1. second transition state in the aqueous cleavage of the Si-O bond of SiF3-OAs(OH)2 (a cluster model of arsenic-doped oxide) by HF with H3O⁺, 3 further explicit waters, etchant at 1 mol/L, its parts already together, associative path; at this point: 2 H transfers: B3LYP-D4/C-PCM distance between the central Si and the leaving O 1.700 Å, modulus of the imaginary frequency ω_i 519 cm⁻¹
2. first transition state in the aqueous cleavage of the Si-O bond of Si(OSiH3)3-OH (a cluster model of SiO2) by H2O2 (keeping its O-O bond), 3 further explicit waters, etchant at 1 mol/L, associative path; at this point: Si-O forms and 3 H transfers: B3LYP-D4/C-PCM distance between the central Si and the leaving O 1.680 Å, modulus of the imaginary frequency ω_i 557 cm⁻¹, silicon–oxygen separation along the forming bond 1.851 Å, angle of the bond being formed to the leaving-group bond 90 deg
3. first transition state in the aqueous cleavage of the Si-O bond of SiF3-OSi(CH3)3 (a cluster model of a silylated oxide or low-k film) by water, 3 further explicit waters, in pure water, associative path; at this point: 2 Si-O bonds form: B3LYP-D4/C-PCM distance between the central Si and the leaving O 1.653 Å, modulus of the imaginary frequency ω_i 86 cm⁻¹
4. pre-reaction complex of the gas-phase reaction Si(OCH3)3(CH2CH2CH3) + SiH(OSiH3)3 → Si(OCH3)2(CH2CH2CH3)(Si(OSiH3)3) + CH3OH, singlet; second reactant: a molecular model of a hydride; surface modeled: silica: ωB97X-D3(BJ) Si-O internuclear distance for the bond broken in going from reactants to products 1.65 Å, Mayer bond order of the Si–O bond broken in the reaction 1.09, H-Si internuclear distance for the bond broken in going from reactants to products 1.47 Å, Mayer bond order of the H–Si bond broken in the reaction 0.97, silicon–silicon distance for the bond formed by the reaction 4.16 Å, MBO(Si–Si) for the bond made in the reaction 0.00
5. first transition state in the aqueous cleavage of the Si-O bond of SiF2-O in the ring SiF2O(SiH2O)3 (a cluster model of SiO2) by F⁻, 3 further explicit waters, etchant at 1 mol/L, associative path; at this point: Si-F forms: B3LYP-D4/C-PCM distance between the central Si and the leaving O 1.611 Å, modulus of the imaginary frequency ω_i 80 cm⁻¹, silicon–fluorine separation along the forming bond 2.439 Å, angle of the bond being formed to the leaving-group bond 78 deg
6. gaseous Si(OH)⁺, singlet, cation of: hydroxosilicon: ωB97X-D3(BJ) Si–O separation 1.540 Å
7. third transition state in the aqueous cleavage of the Si-O bond of Si(OSiH3)(OH)2-OSiH3 (a cluster model of SiO2) by water (helped by NH4⁺), 3 further explicit waters, etchant at 1 mol/L, associative path; at this point: H transfer: B3LYP-D4/C-PCM distance between the central Si and the leaving O 1.878 Å, modulus of the imaginary frequency ω_i 554 cm⁻¹
8. first intermediate in the aqueous cleavage of the Si-O bond of SiF3-OSi(OH)3 (a cluster model of SiO2) by HF with HCl, 3 further explicit waters, etchant at 1 mol/L, its parts already together, associative path; at this point: adduct: B3LYP-D4/C-PCM distance between the central Si and the leaving O 1.645 Å
9. first transition state in the aqueous cleavage of the Si-O bond of Si(OH)2F-OSiH3 (a cluster model of SiO2) by acetic acid, 3 further explicit waters, etchant at 1 mol/L, associative path; at this point: Si-O forms and 2 H transfers: B3LYP-D4/C-PCM distance between the central Si and the leaving O 1.638 Å, modulus of the imaginary frequency ω_i 615 cm⁻¹, silicon–oxygen separation along the forming bond 1.947 Å, angle of the bond being formed to the leaving-group bond 88 deg
10. the second transition state in the aqueous cleavage of the Si-O bond of Si(OH)2-O in the ring Si(OH)2O(Si(OH)2O) (a cluster model of strained SiO2) by water (helped by H3PO4), 3 further explicit waters, etchant at 1 mol/L, associative path; at this point: H transfer: B3LYP-D4/C-PCM distance between the central Si and the leaving O 1.728 Å, modulus of the imaginary frequency ω_i 519 cm⁻¹
11. intermediate species in Si–O bond rupture via H3PO4 attack on Si(OH)3-OSiF3 (a molecular model of SiO2) in aqueous medium, 3 further explicit waters, etchant at 1 mol/L, associative path; at this point: adduct: B3LYP-D4/C-PCM distance between the central Si and the leaving O 1.778 Å
12. first transition state in the aqueous cleavage of the Si-O bond of Si(OH)2-O in the ring Si(OH)2O(SiH2O)2 (a cluster model of strained SiO2) by acid hydrolysis with H3O⁺, 3 further explicit waters, etchant at 1 mol/L, associative path; at this point: Si-O forms: B3LYP-D4/C-PCM distance between the central Si and the leaving O 1.639 Å, modulus of the imaginary frequency ω_i 120 cm⁻¹, silicon–oxygen separation along the forming bond 2.320 Å, angle of the bond being formed to the leaving-group bond 78 deg
13. second transition state in the aqueous cleavage of the Si-O bond of Si(OH)2F-OH by HF2⁻, 3 further explicit waters, etchant at 1 mol/L, associative path; at this point: 2 H transfers: B3LYP-D4/C-PCM distance between the central Si and the leaving O 1.714 Å, modulus of the imaginary frequency ω_i 430 cm⁻¹
14. first transition state in the aqueous cleavage of the Si-O bond of Si(OH)3-OSi(OH)3 (a cluster model of SiO2) by acid hydrolysis with H3O⁺, 2 further explicit waters, etchant at 1 mol/L, associative path; at this point: Si-O forms and H transfer: B3LYP-D4/C-PCM distance between the central Si and the leaving O 1.774 Å, modulus of the imaginary frequency ω_i 425 cm⁻¹, silicon–oxygen separation along the forming bond 2.131 Å, angle of the bond being formed to the leaving-group bond 178 deg
15. third transition state in the aqueous cleavage of the Si-O bond of SiF3-OSO2OH (a cluster model of SiO2 in sulfuric acid) by acid hydrolysis with H3O⁺, 3 further explicit waters, etchant at 1 mol/L, associative path; at this point: Si-O breaks and 2 H transfers: B3LYP-D4/C-PCM distance between the central Si and the leaving O 1.813 Å, modulus of the imaginary frequency ω_i 247 cm⁻¹
16. the first intermediate in the aqueous cleavage of the Si-O bond of Si(OSiH3)2(OCH3)-OSiH3 (a cluster model of SiO2) by HF with H3O⁺, 3 further explicit waters, etchant at 1 mol/L, its parts already together, associative path; at this point: adduct: B3LYP-D4/C-PCM distance between the central Si and the leaving O 1.663 Å, interatomic distance between Si and F in the new bond 1.713 Å, ∠(new ligand–central atom–leaving group) 93 deg
17. intermediate in the aqueous cleavage of the Si-O bond of Si(OH)2-O in the ring Si(OH)2O(SiH2O)4 (a cluster model of SiO2) by F⁻, 3 further explicit waters, etchant at 1 mol/L, associative path; at this point: adduct: B3LYP-D4/C-PCM distance between the central Si and the leaving O 1.745 Å, interatomic distance between Si and F in the new bond 1.769 Å, ∠(new ligand–central atom–leaving group) 179 deg
18. fourth transition state in the aqueous cleavage of the Si-O bond of Si(OH)F2-OSiH3 (a cluster model of SiO2) by water (helped by H2PO4⁻), 3 further explicit waters, etchant at 1 mol/L, associative path; at this point: Si-O breaks: B3LYP-D4/C-PCM distance between the central Si and the leaving O 2.156 Å, modulus of the imaginary frequency ω_i 121 cm⁻¹
19. second intermediate in the aqueous cleavage of the Si-O bond of Si(OH)2F-OSi(OH)3 (a cluster model of SiO2) by two HF, 3 further explicit waters, etchant at 1 mol/L, its parts already together, associative path; at this point: adduct: B3LYP-D4/C-PCM distance between the central Si and the leaving O 1.926 Å
20. intermediate in the aqueous cleavage of the Si-O bond of Si(OH)3-OSn(OH)3 (a cluster model of a silicate of Sn) by OH⁻, 3 further explicit waters, etchant at 1 mol/L, associative path; at this point: adduct: B3LYP-D4/C-PCM distance between the central Si and the leaving O 1.869 Å
21. second transition state in the aqueous cleavage of the Si-O bond of Si(CH3)-O at a corner of the cage Si4O6, whose other corners bear H (a cluster model of a low-k organosilicate) by OH⁻, 3 further explicit waters, etchant at 1 mol/L, associative path; at this point: Si-O breaks: B3LYP-D4/C-PCM distance between the central Si and the leaving O 2.112 Å, modulus of the imaginary frequency ω_i 133 cm⁻¹
22. TS2 for cleavage of the Si–O bond of the SiO2 model cluster Si(OSiH3)(OH)2-OSiH3 by HF in water, 1 further explicit water, etchant at 1 mol/L, associative path; at this point: 2 H transfers: B3LYP-D4/C-PCM distance between the central Si and the leaving O 1.755 Å, modulus of the imaginary frequency ω_i 212 cm⁻¹
23. intermediate in the aqueous cleavage of the Si-O bond of Si(C2H5)(OH)2-OSiH3 (a cluster model of a low-k film or a silane's monolayer) by water (helped by H3PO4), 3 further explicit waters, etchant at 1 mol/L, associative path; at this point: adduct: B3LYP-D4/C-PCM distance between the central Si and the leaving O 1.751 Å
24. first transition state in the aqueous cleavage of the Si-O bond of SiF2-O in the ring SiF2O(SiH2O)2 (a cluster model of strained SiO2) by water, 3 further explicit waters, in pure water, associative path; at this point: Si-O forms: B3LYP-D4/C-PCM distance between the central Si and the leaving O 1.638 Å, modulus of the imaginary frequency ω_i 111 cm⁻¹, silicon–oxygen separation along the forming bond 2.250 Å, angle of the bond being formed to the leaving-group bond 81 deg